- MgCd2SeSTe [Cm], +3% biaxial strain in the (001) plane, other dimensions held: PET-OMat-S+D3(BJ) (machine-learned potential) energy relative to the unstrained cell 15.82 meV/atom, mean in-plane stress, positive in tension 2.785 GPa
- TlHF2 [R-3m], -0.5% uniaxial strain along [0001]: r2SCAN energy relative to the unstrained cell 0.011 meV/atom, uniaxial stress, positive in tension -0.046 GPa
- CaCdAsH [P6_3mc], +0.5% uniaxial strain along [11-20]: PBEsol energy relative to the unstrained cell 0.128 meV/atom, uniaxial stress, positive in tension 0.422 GPa
- B1 magnesium oxide, -1% uniaxial strain along [001]: rigid-ion Morse (force field) energy relative to the unstrained cell 0.746 meV/atom, uniaxial stress, positive in tension -2.551 GPa
- rock-salt TiN [Fm-3m], +1.5% biaxial strain in the (001) plane: MEAM (force field) energy relative to the unstrained cell 8.930 meV/atom, mean in-plane stress, positive in tension 9.665 GPa
- CsRbOsO2F4 [Cm], -1.5% biaxial strain in the (001) plane: r2SCAN energy relative to the unstrained cell 1.395 meV/atom, mean in-plane stress, positive in tension -0.839 GPa
- Cs-Ba-Sr-Bi compound Cs4BaSr3Bi4 [I-42m], +1.6% biaxial strain in the (001) plane, other dimensions held: PET-OMat-S (machine-learned potential) energy relative to the unstrained cell 2.204 meV/atom, mean in-plane stress, positive in tension 0.399 GPa
- Hf4PtPd [P4/mmm], +2.4% uniaxial strain along [001]: PBEsol (remark: doubtful) energy relative to the unstrained cell 2.940 meV/atom
- ZnSnP2 [P-4m2], +0.8% biaxial strain in the (001) plane: PET-MAD-S 1.6 (machine-learned potential) energy relative to the unstrained cell 0.901 meV/atom, mean in-plane stress, positive in tension 0.790 GPa
- Li3NbS3Te [R3m], -1% biaxial strain in the (0001) plane: r2SCAN energy relative to the unstrained cell 0.309 meV/atom, mean in-plane stress, positive in tension -0.168 GPa
- 1T-hafnium disulfide, +1.5% biaxial strain in the (0001) plane: r2SCAN+D3(BJ) energy relative to the unstrained cell 5.237 meV/atom, mean in-plane stress, positive in tension 2.573 GPa
- GeSb2S2Te2 [R3m], +3.6% shear strain between [11-20] and [0001]: rVV10 energy relative to the unstrained cell 2.663 meV/atom, shear stress 0.819 GPa
- wurtzite CdS [P63mc], +1% uniaxial strain along [1-100]: r2SCAN energy relative to the unstrained cell 0.332 meV/atom, uniaxial stress, positive in tension 0.490 GPa
- Hg3ZnSeTe3 [Pmm2], +1.6% biaxial strain in the (001) plane: r2SCAN+D4 energy relative to the unstrained cell 2.071 meV/atom, mean in-plane stress, positive in tension 0.617 GPa
- cadmium cyanamide [I-42d], -0.75% biaxial strain in the (100) plane: PBEsol energy relative to the unstrained cell 0.361 meV/atom, mean in-plane stress, positive in tension -0.461 GPa
- alpha-tantalum hemicarbide, +2.4% shear strain between [11-20] and [1-100]: MACE-MPA-0 (machine-learned potential) energy relative to the unstrained cell 3.966 meV/atom, shear stress 3.835 GPa